C8H6Br2N2S in Pca2_1, #29
functional: r2SCAN+rVV10
mean Bader basin volume V_Bader of C: 9.5 Å^3
mean Bader basin volume V_Bader of H: 5.9 Å^3
mean Bader basin volume V_Bader of N: 15.6 Å^3
mean Bader basin volume V_Bader of S: 26.5 Å^3
mean Bader basin volume V_Bader of Br: 34.2 Å^3

CdAg2GeS4 in Pna2_1, #33
functional: DFT (r2SCAN)
number of electrons in occupied 4p states per Ge atom: 2.2
number of electrons in occupied 3p states per S atom: 4.8
occupied S 3p band center relative to the valence band maximum: -2.87 eV

Cd2CaCs2Se4 in C2/m, #12
functional: r2SCAN+rVV10
E above hull: 7 meV/atom
E_coh per atom: 3.30 eV atom⁻¹
ρ: 4.96 g/cm^3

FeCoLaCaO6 in Pc, #7
functional: r2SCAN+U
Co–O nearest-neighbor distance: 1.90 Å
Fe–O nearest-neighbor distance: 1.97 Å
Ca–O nearest-neighbor distance: 2.38 Å
La–O nearest-neighbor distance: 2.42 Å